We ran DFT (r2SCAN) on Ca4RhAg (No. 15) and found that its lightness (L*) is 81, its CIELAB red-green coordinate a* is -1, its colour coordinate b* is 10 and its CIELAB chroma is 10.
When Ca5AuGa2 (No. 140) is calculated with DFT (r2SCAN), the lightness (L*) is 83, the CIELAB red-green coordinate a* is -3, the colour coordinate b* is -4 and the CIELAB chroma is 4.
We ran DFT (r2SCAN) on SrY2Rh9 (No. 166) and found that its lightness (L*) is 85, its CIELAB red-green coordinate a* is 0.00, its colour coordinate b* is 5 and its CIELAB chroma is 5.
We ran DFT (r2SCAN) on CuMg3O4 (No. 221) and found that its lightness (L*) is 49, its CIELAB red-green coordinate a* is 41, its colour coordinate b* is 65 and its CIELAB chroma is 76.
When Ba2IrZn2 (C2/m) is calculated with DFT (r2SCAN), the lightness (L*) is 75, the CIELAB red-green coordinate a* is -1, the colour coordinate b* is 0.00 and the CIELAB chroma is 1.
When Pt2TaGa (No. 194) is calculated with DFT (r2SCAN), the lightness (L*) is 74, the CIELAB red-green coordinate a* is -6, the colour coordinate b* is -3 and the CIELAB chroma is 7.
We ran DFT (r2SCAN) on HfCoRu2B (No. 123) and found that its lightness (L*) is 75, its CIELAB red-green coordinate a* is 0.00, its colour coordinate b* is -4 and its CIELAB chroma is 4.
When Ag4SbSe5 (No. 87) is calculated with DFT (r2SCAN), the lightness (L*) is 67, the CIELAB red-green coordinate a* is -5, the colour coordinate b* is 2 and the CIELAB chroma is 5.
We ran DFT (r2SCAN) on Ac2MgGa7 (P-4m2) and found that its lightness (L*) is 82, its CIELAB red-green coordinate a* is 0.00, its colour coordinate b* is -1 and its CIELAB chroma is 1.
We ran DFT (r2SCAN) on Ba2Au4Ge3Sb (P-4m2) and found that its lightness (L*) is 74, its CIELAB red-green coordinate a* is 0.00, its colour coordinate b* is -2 and its CIELAB chroma is 2.
We ran DFT (r2SCAN) on CoNiRh2 (No. 123) and found that its lightness (L*) is 87, its CIELAB red-green coordinate a* is 0.00, its colour coordinate b* is 2 and its CIELAB chroma is 2.
When Y2MgZn3Ga4 (No. 115) is calculated with DFT (r2SCAN), the lightness (L*) is 81, the CIELAB red-green coordinate a* is 1, the colour coordinate b* is 3 and the CIELAB chroma is 3.
We ran DFT (r2SCAN) on Ti2PdCu (No. 139) and found that its lightness (L*) is 75, its CIELAB red-green coordinate a* is 5, its colour coordinate b* is 3 and its CIELAB chroma is 6.
When Zr2Ni2Ga (P4/mbm) is calculated with DFT (r2SCAN), the lightness (L*) is 78, the CIELAB red-green coordinate a* is -2, the colour coordinate b* is 0.00 and the CIELAB chroma is 2.
We ran DFT (r2SCAN) on CaZnSi2 (No. 63) and found that its lightness (L*) is 77, its CIELAB red-green coordinate a* is 3, its colour coordinate b* is 6 and its CIELAB chroma is 7.
When WNi9Al2 (No. 123) is calculated with DFT (r2SCAN), the lightness (L*) is 83, the CIELAB red-green coordinate a* is 1, the colour coordinate b* is 2 and the CIELAB chroma is 2.
When Zr3RuAl3Si2 (No. 189) is calculated with DFT (r2SCAN), the lightness (L*) is 75, the CIELAB red-green coordinate a* is 3, the colour coordinate b* is -3 and the CIELAB chroma is 4.
We ran DFT (r2SCAN) on Ca2Au3Zn4Sn (No. 115) and found that its lightness (L*) is 87, its CIELAB red-green coordinate a* is -5, its colour coordinate b* is 4 and its CIELAB chroma is 6.
We ran DFT (r2SCAN) on Ni2PtCu2Ga2 (No. 12) and found that its lightness (L*) is 81, its CIELAB red-green coordinate a* is -1, its colour coordinate b* is 5 and its CIELAB chroma is 5.
We ran r2SCAN+rVV10 on Bi2Ta3Se6 (P63/mcm) and found that its lightness (L*) is 66, its CIELAB red-green coordinate a* is 0.00, its colour coordinate b* is 0.00 and its CIELAB chroma is 0.00.
When Rh2Bi3 (No. 167) is calculated with DFT (r2SCAN), the lightness (L*) is 79, the CIELAB red-green coordinate a* is 2, the colour coordinate b* is 1 and the CIELAB chroma is 2.
When ZrAu2Zn6 (No. 12) is calculated with DFT (r2SCAN), the lightness (L*) is 82, the CIELAB red-green coordinate a* is 1, the colour coordinate b* is -1 and the CIELAB chroma is 2.
We ran DFT (r2SCAN) on Sr2ScNi3As4 (No. 115) and found that its lightness (L*) is 66, its CIELAB red-green coordinate a* is 3, its colour coordinate b* is 0.00 and its CIELAB chroma is 3.
When AuGa (No. 63) is calculated with DFT (r2SCAN), the lightness (L*) is 81, the CIELAB red-green coordinate a* is -1, the colour coordinate b* is -2 and the CIELAB chroma is 2.